Crystal, Symmetry, Case, Theory, Result, observed
Nb5WTe4, Cmmm, -, r²SCAN+rVV10, density 8.65 g/cm³; energy above competing phases 97 meV/atom; cohesive energy 5.56 eV/atom; states at Fermi level 0.46 per eV per atom, -
Mn6Fe4Ge5Si, "Cm, #8", -, r2SCAN, density 7.09 g/cm³; energy above competing phases 97 meV/atom; cohesive energy 3.98 eV/atom; states at Fermi level 0.48 per eV per atom, -
LiPrO2, "P21/c, #14", -, r²SCAN+rVV10, density 5.95 g/cm³; energy above competing phases -10 meV/atom, -
Gd3Mg2Si3O11N, "I-4, #82", -, r2SCAN, density 5.84 g/cm³; energy above competing phases 20 meV/atom; cohesive energy 6.47 eV/atom, -
Y2Ge2SCl, "P4/nmm, #129", -, r2SCAN, density 5.15 g/cm³; energy above competing phases 74 meV/atom; cohesive energy 4.92 eV/atom; states at Fermi level 0.13 per eV per atom, -
Ti2Ru4SnSi, P4/mmm, -, r2SCAN, density 9.41 g/cm³; energy above competing phases 29 meV/atom; cohesive energy 6.09 eV/atom, -
PrNiRhAs2, "P4/nmm, #129", -, r2SCAN, density 8.65 g/cm³; energy above competing phases -5 meV/atom; states at Fermi level 0.26 per eV per atom, -
La2InGe2, "P4/mbm, #127", -, r2SCAN, density 6.73 g/cm³; energy above competing phases -41 meV/atom; cohesive energy 4.47 eV/atom; states at Fermi level 0.47 per eV per atom, -
Sr2IrBe, R3m, -, r²SCAN+rVV10, density 5.47 g/cm³; energy above competing phases 40 meV/atom; cohesive energy 4.12 eV/atom; states at Fermi level 0.69 per eV per atom, -
LiFe2Pd2, "I4/mmm, #139", -, r2SCAN, density 8.40 g/cm³; energy above competing phases 23 meV/atom; cohesive energy 4.03 eV/atom; states at Fermi level 0.81 per eV per atom, -
Ba4Hf2C2O7, "P4/mmm, #123", -, r2SCAN, density 6.62 g/cm³; cohesive energy 6.51 eV/atom, -
SbB3O6, "Cmc21, #36", -, r2SCAN, density 3.21 g/cm³; energy above competing phases 42 meV/atom; cohesive energy 6.06 eV/atom, -
AlTi15O32, "Fmmm, #69", -, r²SCAN+U, density 4.19 g/cm³; energy above competing phases 28 meV/atom; states at Fermi level 0.11 per eV per atom, -
Ag5Nb8O24, "P1, #1", -, r2SCAN, density 5.91 g/cm³; energy above competing phases 32 meV/atom; cohesive energy 5.83 eV/atom; states at Fermi level 0.18 per eV per atom, -
lanthanum cobaltite, "Pnma, #62", -, r²SCAN+U, density 6.85 g/cm³, "LaCoO3 (perovskite, R-3c): density = 7.3 g/cm³ (from unit-cell volume)"
Si5As6O25, "R3, #146", -, r2SCAN, density 3.43 g/cm³; energy above competing phases 38 meV/atom; cohesive energy 5.03 eV/atom, -
SbSe2, C2/m, -, r²SCAN+rVV10, density 5.27 g/cm³; energy above competing phases 25 meV/atom; cohesive energy 2.95 eV/atom, -
Y3SbTe6, C2/m, -, r²SCAN+rVV10, density 5.53 g/cm³; energy above competing phases 71 meV/atom; cohesive energy 4.31 eV/atom, -
germanium monosulfide, "Pnma, #62", -, r²SCAN+D4, density 4.07 g/cm³; energy above competing phases 35 meV/atom, "GeS (amorphous): density = 3.31 g/cm³ (red-brown form, specific gravity)"
Ti4Cd4B7, "P-3m1, #164", -, r2SCAN, density 6.48 g/cm³; energy above competing phases 10 meV/atom; cohesive energy 5.20 eV/atom; states at Fermi level 0.21 per eV per atom, -
ZrTiC2, R-3m, -, r2SCAN, density 5.83 g/cm³; energy above competing phases 64 meV/atom; cohesive energy 7.33 eV/atom; states at Fermi level 0.13 per eV per atom, -
BaLa2Cu2N3, "I4/mmm, #139", -, r2SCAN, density 6.62 g/cm³; energy above competing phases 109 meV/atom; cohesive energy 4.85 eV/atom; states at Fermi level 0.21 per eV per atom, -
Cu6Cd5ZnAl6S18, "Cm, #8", spin-restricted, r²SCANh, density 3.99 g/cm³, -
Lu2Pd2Pb, "P4/mbm, #127", -, r2SCAN, density 12.02 g/cm³; energy above competing phases -40 meV/atom; cohesive energy 4.80 eV/atom; states at Fermi level 0.52 per eV per atom, -